DD-PBE0 on HSE06 geometries gives interstitial Ta in diamond cubic Si (Fd-3m) (charge +1, spin 1, about C3v symmetry, nucleus: Si with 4 Si at 2.34 to 2.46 Å and 1 Ta at 2.81 Å, 2.81 Å from the atom with the most spin, mean of 3 alike) (remark: the ground state is unsure; sensitive to the k-mesh) a N↑ − N↓ in the atom's Voronoi cell of 0.059 electrons.